Computed values

Crystal; Symmetry; Theory; Remark; Optical extinction coefficient at a wavelength of 193 nm
γ-MoNi₃; -; PBEsol; doubtful; 2.036
ordered Al₂Te₀.₅Se₂.₅; #5; PBEsol; -; 2.739